Simulation summary

TaIr4Ga3 (space group I4/mmm) | DFT (PBEsol) | calculated band gap 0.00 eV